DFT results

r2SCAN+SOC predicts that a neutral Rh vacancy defect (site 2 of 3) in La2HfRh4Ge3 (space group P-4m2, No. 115) (30-atom host supercell, chemical potentials taken from the elemental phases) (remark: doubtful: it includes the strain energy of another functional's geometry) has a defect formation energy of 2.2 eV. vdW-DF2 predicts that a neutral O vacancy defect (site 4 of 4) in MgTiNb2O8 (space group C2, No. 5) (24-atom host supercell, chemical potentials taken from the elemental phases) has a defect formation energy of 5.3 eV. PBEsol gives a neutral O vacancy defect in UV2O6 (space group P-31m, No. 162) (27-atom host supercell, chemical potentials taken from the elemental phases) a defect formation energy of 5.1 eV. optB88-vdW gives a neutral Ta vacancy defect (13-fold site) in a sheet of Ta2Se (Se-rich environment, 54 atoms per supercell) (remark: doubtful: it includes the strain energy of another functional's geometry) a defect formation energy of -0.2 eV.